TASK run on BaCaBiBr (R-3m), -4.5% [1-100] uniaxial strain finished: mh* (harmonic average over directions) = 1.350 m₀
GLLB-SC run on In3Ga2AlP6 (Pm) finished: mh* (harmonic average over directions) = 0.279 m₀
rev-vdW-DF2 run on SiH8 (I-4m2), at 1 GPa finished: mh* (harmonic average over directions) = 2.297 m₀
GGA-PBEsol run on CsLuCl2Br2 (R3m), P = 0.5 GPa finished: mh* (harmonic average over directions) = 1.735 m₀